At the r²SCAN level, orthorhombic As2 Cs2 Ni1 (space group Pnma) shows a total magnetic moment per atom of 0.00 μ_B/atom.
At the r²SCAN+rVV10 level, hexagonal Sn1 Sr1 Zn1 (space group P6₃/mmc) shows a total magnetic moment per atom of 0.00 μ_B/atom.
At the r²SCAN level, cubic Al1 Hf2 Os1 (space group Fm3̄m) shows a total magnetic moment per atom of 0.00 μ_B/atom.
At the r²SCAN level, tetragonal Ba2 O6 Ru1 Sc1 (space group P4/mmm) shows a total magnetic moment per atom of 0.00 μ_B/atom.